Computed values

substitutional Cu on the Si site with added H near the SiO₂/Si(001) interface, 3.6 angstroms inside the silicon from interface 1 by HSE06 (remark: one site in one model; one charge is only metastable; not checked against measurements) → transition level above valence band of Si (-1/-2) 1.15 eV